Within r²SCAN+rVV10, a C atom (bonded to 3 H and Al; 0.2 Å below the adsorbate-free surface's top heavy atom) of intact adsorbed AlMe2(OiPr) on amorphous HfO₂ surface at a coverage of 6.7 OH per nm² (adsorbed at an areal density of 0.84/nm²) (remark: one small patch, and a learned potential made the glass) is found to have a shortest C–H bond length of 1.09 Å, a C-H bond length (max) of 1.10 Å and a C–Al bond length of 1.96 Å. Within rev-vdW-DF2, atomic O coadsorbed with Cp on Rh(111) (Cp preadsorbed at 1.3 per nm²) (slab cell with a surface area of 1.57 nm²) (remark: this method missed its lab check on clean surfaces; the clean surface's cell may differ in width) is found to have a change in adsorbate binding energy from the clean surface (positive = weakened, negative = strengthened) of -0.01 eV. an overlayer of CH₃ on Si-terminated TiSi(210) (b < c < a setting) (slab cell with a surface area of 0.97 nm²) was studied in rev-vdW-DF2 (remark: the surface itself rearranges), where its eΦ at an adsorbate coverage of 10.3 per nm² equals 4.17 eV and its adsorbate Bader charge, averaged over the adlayer, at 10.3 adsorbates/nm² equals -0.60 e. A C atom (in C3H9Si; bonded to 3 H and Si; one of 3 alike) of the adsorbed product of the step SiMe3(NMe2) → SiMe3* + NMe2* on Ru(0001), with a quarter layer of O in hcp hollows (2×2) (coverage 0.99 per nm²) was studied in RPBE ΔSCF on r²SCAN+rVV10 geometries (remark: its lab check passed, but had no case like this; the product may have lower forms; the hole is probably overscreened in this small cell), where its EB(C 1s) (EF = 0, calibrated to one experimental line) equals 284.22 eV. monoclinic ZrO₂, space group P21/c, doped with strontium (3.12% of cation sites) and containing 1.56% compensating oxygen vacancies (epitaxial constraint: polar phase (001), biaxial strain +1%, orientation of lowest energy for this phase, 1 SQS, Zr₃₁SrO₆₃) was studied in DFT (PBEsol) (remark: not checked against measurements), where its total energy relative to the ferroelectric orthorhombic (Pca2_1) film equals -39.7 meV per formula unit. RuCp2 adsorbed on fluorinated wurtzite ZnO(10-10), with 11.9 F per nm² (coverage 0.75 per nm², intact) was studied in ωB97M-V//r²SCAN+rVV10 (remark: not checked against measurements; the surface is metastable, as it has a lower form; a bond of the surface opens), where its E_slab+ads − E_slab − E_ads,free equals -1.26 eV. An O atom (bonded to 2 In and 2 Zn; 3.06 Å from the defect) at an O vacancy holding one H (charge -1; as H on metal; the missing O was bonded to 1 In, 2 Ga and 1 Zn; nearest metals Zn at 1.8 Å, In at 2.2 Å, Ga at 2.4 Å, Ga at 3.1 Å and Zn at 3.4 Å) in amorphous 1:2:1 indium-gallium-zinc oxide was studied in r2SCAN meta-GGA (remark: such values missed their lab check; a learned potential made the glass; it may ionize in a larger cell; metals trap two of the electrons, and in HSE06 such forms are almost never as stable as charge +1), where its ¹⁷O quadrupolar coupling constant C_Q equals -1.56 MHz and its quadrupole asymmetry parameter η equals 0.79. A S-on-O substitution in c-In₂O₃ (charge +1, spin 1/2, about C1 symmetry, nucleus: In with 6 O at 2.11 to 2.33 Å, 4.58 Å from the atom with the most spin) was studied in DD-PBE0 on HSE06 geometries (remark: this charge is never the stable one; the isotropic part lacks core polarization), where its ¹¹⁵In isotropic hyperfine constant equals -97.6 MHz and its axial hyperfine parameter b for indium-115 (with A∥ = a + 2b) equals 5.81 MHz. Within PBEsol on r²SCAN+rVV10 geometries, a shorted capacitor of polar (Pca21) ZrO2 (001) between Pd(111) electrodes (8 cation planes thick, fcc Pd strained to fit the film, abrupt single-domain model, polarization counted from cubic fluorite) (remark: the same calculation in HSE06 missed its lab check; the electrode is strained by up to 5.9%) is found to have a conduction-band offset from the electrode Fermi level (P away from the interface) of 2.00 eV, an electron SBH at the interface on the head side of the polarization vector of 2.31 eV, a hole injection barrier at the electrode from which the polarization points away of 1.83 eV and a p-type SBH (polarization into the interface) of 1.52 eV. Within HSE06 hybrid DFT, cubic Laves phase Al2La (Fd-3m) (remark: not checked against measurements) is found to have a ballistic-limit conductance per cross-sectional area, current crossing the (001) plane of 0.468 ×10¹⁵ S/m², a ballistic-limit conductance per cross-sectional area, current crossing the (110) plane of 0.461 ×10¹⁵ S/m², a ballistic-limit conductance per cross-sectional area, current crossing the (111) plane of 0.469 ×10¹⁵ S/m² and a direction-averaged specific Sharvin conductance of 0.468 ×10¹⁵ S/m². Within ωB97M-V//PBE0-D3(BJ), the gas-phase reaction SeH(NHtBu) → SeH(NH2) + Me2C=CH2 (remark: not checked against measurements; unsure, as CCSD(T) disagrees) is found to have a one-step activation enthalpy at 298 K of 284.8 kJ/mol, a single-step Gibbs free energy barrier at 298 K and 1 bar of 283 kJ/mol, a single-step Gibbs free energy barrier at 500 K and 1 bar of 282 kJ/mol and a single-step Gibbs free energy barrier at 700 K and 1 bar of 280 kJ/mol. MoSi₂ (I4/mmm) (C11b-type, [111] tensile loading, transverse and shear stresses relaxed) was studied in r2SCAN meta-GGA (remark: past the first instability in r2SCAN), where its lateral strain in the [11̄0] direction at 18.8% elongation equals -2.3 % and its lateral strain in the [11̄0] direction at 20% elongation equals -2.2 %. Within HISS, a stack of SiO2 on Si(110) (model 2) (interface #1) (remark: one small model of the interface; the same calculation in HSE06 missed its lab check) is found to have a height of the Si valence band maximum above that of amorphous SiO₂ of 4.13 eV and a conduction band minimum of amorphous SiO₂ relative to the Si conduction band minimum of 3.01 eV. An O atom (bonded to 1 In, 1 Ga and 1 Zn at 1.85 to 2.12 Å) in amorphous 2:1:3 indium-gallium-zinc oxide (quenched, defect-free, sample ID 1) was studied in r2SCAN meta-GGA (remark: such values missed their lab check; a learned potential made the glass), where its ¹⁷O quadrupolar coupling constant C_Q equals 4.34 MHz and its quadrupole asymmetry parameter η equals 0.59. Within r²SCAN+rVV10, the reaction Mo(CO)6 → Mo(CO)5* + CO at a full inhibitor layer of acetylacetone (enol) (bound by Hacac + NH2* → C5H7O2* + NH3; 3.4 per nm²), less one molecule per cell, on amorphous Si₃N₄, surface groups: 4.3 NH₂/nm² + 4.3 NH/nm² (in-plane cell area 1.16 nm²) (remark: not checked against measurements; its edge-sharing tetrahedra may be unusually reactive; one patch of a glass that a learned potential made; the slab has a lower form) is found to have a ΔE_rxn (separated reactants → adsorbed products) of 0.90 eV and an overall energy change of reaction from isolated reactants to isolated products of 1.03 eV. Within LDA on r²SCAN+rVV10 geometries, a self-supporting (001)-cut sheet of tetragonal anatase (I41/amd) TiO₂ made up of 6 layers of cations (2×2 cell, with 1 × (O replaced by 2 Cl) on each face per 57 Å² cell) (remark: not checked against measurements) is found to have a surface energy (mean of both faces, relative to the crystal and free HCl and H2O at 0 K) of 0.79 J/m2, a ΔE_rxn per O exchanged for 2 Cl (clean-slab reference, HCl consumed, H₂O formed, negative if favored) of -1.906 eV and an absolute vacuum-level difference between the two surfaces of 0.00 eV. Within rev-vdW-DF2, solid Ga(C6H14NS)2Cl (C6H14NS has SMILES CN(C)CC(C)(C)[S-]) (molecular crystal, space group P212121, 4 formula units per primitive cell, hypothetical packing copied from the In analogue) is found to have a mean Ga–Cl bond distance of 2.272 Å, a mean Ga–S bond distance of 2.272 Å, a mean Ga–N bond distance of 2.384 Å, a shortest H···H contact between neighboring molecules of 2.17 Å, a shortest intermolecular C···H distance of 2.79 Å and a shortest intermolecular Cl···H distance of 2.91 Å. polar orthorhombic (Pca21) Hf0.5Zr0.5O2 with La on 3.12% of the cation sites and Ta on 3.12% of the cation sites (stress-free, one quasi-random Hf15Zr15LaTaO64 cell, single domain, axis 1 the long one and 3 along the polarization as counted from fluorite) was studied in r²SCAN+rVV10 (remark: not checked against measurements), where its elastic stiffness C44 equals 91 GPa, its elastic stiffness C55 equals 90 GPa and its elastic stiffness C66 equals 129 GPa. Cu_Ni in NiSi(010) (Ni/Si-terminated, site depth 0.1 Å) (lattice parameters b < a < c) was studied in rev-vdW-DF2 (remark: this method missed its lab check on pure metals), where its Cu_Ni defect formation energy (μ_Cu from solid Cu, μ_Ni from ferromagnetic bulk Ni) equals 0.58 eV and its segregation energy relative to the equivalent site 5.0 Å below the surface (negative if this site is favored) equals -0.70 eV. Within PBEsol ΔSCF on r²SCAN+rVV10 geometries, a C atom (bonded to H and 2 C, and to 2 Ir of the surface) of intact adsorbed RuCp2 on pristine Ir(111) (adsorbed at an areal density of 0.98/nm²) (remark: not checked against measurements; partly dissociated, with a bond stretched by over 18%; at best metastable, as a reacted form is lower) is found to have an EB(C 1s) + Φ(adsorbate-free surface) − EB(C 1s, C bonded to H, 2 C and Ru in RuCp2 gas) of 0.02 eV. Within rev-vdW-DF2, W5Si3-type V₅Si₃ (remark: not checked against measurements) is found to have a free energy of formation at 200 °C from harmonic phonons of -0.530 eV/atom, a free energy of formation at 300 °C from harmonic phonons of -0.524 eV/atom and a free energy of formation at 400 °C from harmonic phonons of -0.518 eV/atom. SiH₂Cl₂ on freestanding 1L-MoS₂ (not dissociated, surface concentration 0.72E14 cm-2) was studied in RPA+rSE@PBEsol//r²SCAN+rVV10 (remark: not checked against measurements), where its E_slab+ads − E_slab − E_ads,free equals -0.32 eV. gaseous Ba(triaz)2 (triaz: 1,3-diisopropyltriazenido) was studied in PBE0-D3(BJ), where its r_min(Ba–N), centre to ligand equals 2.609 Å, its longest center-to-ligand Ba-N distance equals 2.653 Å, its q(Ba) of the central atom, IAO equals 1.74 e and its net Bader charge on the Ba center equals 1.60 e. Within a collision-limit estimate on CCSD(T)//PBE0-D3(BJ), the gas-phase reaction SiH2I2 → SiH2I + I (remark: not checked against measurements) is found to have a log10 of an upper bound on the high-pressure rate constant in s⁻¹ at 200 °C of -15.9, a log10 of an upper bound on the high-pressure rate constant in s⁻¹ at 300 °C of -10.2 and a log10 of an upper bound on the high-pressure rate constant in s⁻¹ at 400 °C of -6.2. gaseous Rh(C5Me5)(CO)2 was studied in PBE0-D3(BJ), where its r_min(Rh–C), centre to ligand equals 1.849 Å, its longest center-to-ligand Rh-C distance equals 2.281 Å, its q(Rh) of the central atom, IAO equals 0.54 e and its net Bader charge on the Rh center equals 0.46 e. Within ωB97X-D3(BJ), gaseous AsH2Br⁻ (doublet, anion of: bromoarsine) is found to have a central atom–ligand distance d(As–H) of 1.520 Å, an interatomic distance d(As-Br) of 3.042 Å, a smallest ∠(Br–As–H) of 85 °, a largest angle subtended at As by Br and H of 86 ° and a H–As–H valence angle of 92 °. Cr on Mo's site next to a vacancy of Mo in Mo (Im-3m) (in the lowest form on its migration path) was studied in RPBE (remark: a rival form or path lies close; the same calculation in PBEsol missed its lab check), where its lowest principal value of the force dipole tensor (positive when it dilates the crystal) equals -15.2 eV, its middle principal value of the elastic dipole tensor Pij (positive = expands the crystal) equals -15.2 eV and its maximum eigenvalue of the elastic dipole tensor Pij (positive = expansive) equals -13.8 eV. Within rev-vdW-DF2, Hf(N(CH3)2)3(NH3) adsorbed on Hf/N-terminated HfN(100) (remark: the program warned about an electronic state) is found to have a nearest surface N distance from adsorbate Hf of 2.17 Å, a shortest Hf_ads–Hf_surf distance of 3.10 Å, a nearest surface Hf distance from adsorbate N of 2.29 Å, a longest Hf–N bond in the adsorbed species of 2.41 Å, a longest C–N bond in the adsorbed species of 1.47 Å and an intra-adsorbate Hf–C bond length of 2.66 Å. Within optB88-vdW//r²SCAN+rVV10, the reaction Ru(cymene)(chd) → Ru(cymene)* + chd (with one of the surface's OH pulled off it and onto the Ru in the product's settled form; Ru(cymene)(chd) = (1,3-cyclohexadiene)(p-cymene)ruthenium) on Cu₂O(100) slab with 5.6 bridge-bonded OH per nm² (native Cu oxide model) (in-plane cell area 1.43 nm²) (remark: r2SCAN+rVV10 missed its lab check on barriers; a higher saddle may lie on the way; a lower path may exist; crowded by its periodic images; the saddle may be that of another motion) is found to have a reaction barrier from the adsorbed state of 2.33 eV. Within r2SCAN meta-GGA, the 96 O atoms in amorphous In-Zn oxide (In:Zn = 2:1) (defect-free, quenched sample 1) (remark: not checked against measurements; a learned potential made the glass) is found to have an initial-state O 1s XPS shift (std. dev. over atoms) of 0.29 eV, an initial-state min(EB) − ⟨EB⟩ for O 1s of -0.59 eV and a highest O 1s binding energy shift from the atoms' average in the initial-state approximation of 0.78 eV. Within r2SCAN meta-GGA, the H interstitial neighboring the H interstitial in 4H-SiC (energetically preferred configuration in each charge state) (remark: the pair may not be bound; not checked against measurements) is found to have a charge-state transition level (2+/0) referenced to the VBM of 0.43 eV, a linear pressure coefficient of ε(+2/0) − E_VBM of -6 meV/GPa and a shift per unit pressure of the (+2/0) trap depth measured from the conduction band edge, EC − ET of 8 meV/GPa. Within ωB97M-V//ωB97X-D3(BJ), the gas-phase dissociative electron attachment e⁻ + SiMe2(NMe2)2 → SiMe2(NMe2)⁻ + NMe2 (remark: not checked against measurements) is found to have a 0 K thermochemical threshold energy of 3.26 eV.